Calculated properties

GGA-PBEsol run on 15R-SiC, Ge substitutional on Si (site 5 of 5), site fraction 1/35 (remark: doubtful: the cell isn't fully relaxed) finished: energy of substitution = 1.32 eV
optPBE-vdW run on CoCu3Sn6 [P21/c], (001) surface, 18.2 Å film finished: work function Φ = 4.41 eV
vdW-DF-C09 run on VAgAl2 [P4/mmm] finished: calculated electronic band gap = 0.00 eV
vdW-DF3-opt1 run on tetragonal Nb3Au2 [I4/mmm], La substitutional on Nb (next to 5 Au and 9 Nb), site fraction 1/15 finished: electronic DOS in a window of about ±0.4 eV centered on the Fermi energy = 0.714 states/eV per atom
HSE12 run on monoclinic Tl2ZrBr6 [C2/m] finished: calculated electronic band gap = 4.01 eV
PET-OMat-S (machine-learned potential) run on tetragonal RuPtNiAl3 [P4mm], (110) slab, t_film = 4.3 Å finished: surface energy = 1.64 J m-2
rVV10 run on monoclinic ZrSeTe [Cm], free-standing 2D crystal, 2 monolayers finished: work function Φ = 5.09 eV
GGA-PBEsol run on UPt4B [P6/mmm], Cu substituting for Pt (next to 2 B), 12.5% Cu finished: electronic DOS in a window of about ±0.4 eV centered on the Fermi energy = 1.434 states/eV per atom, degree of spin polarisation around EF = 71.32 %, net spin magnetic moment per cell = 4.267 μ_B, maximum local spin moment = 2.022 μ_B
HSE run on α-Cr, (311) slab, t_film = 6.4 Å finished: electronic DOS in a window of about ±0.2 eV centered on the Fermi energy = 0.567 states/eV per atom
BEEF-vdW run on rhombohedral TiTaCN [R3m] (remark: doubtful: it includes the strain energy of another functional's geometry) finished: E_form = -1.07 eV atom⁻¹
HSE run on In3Ga2Al3As8 [Cm], S substituting for As (site 4 of 8), 1 in 24 (remark: doubtful: it includes the strain energy of another functional's geometry) finished: energy of substitution = 0.78 eV
GGA-PBEsol run on tetragonal Ag7Cu [P4/mmm] finished: lowest zone-center optical phonon frequency (negative if imaginary) = 45.12 cm^-1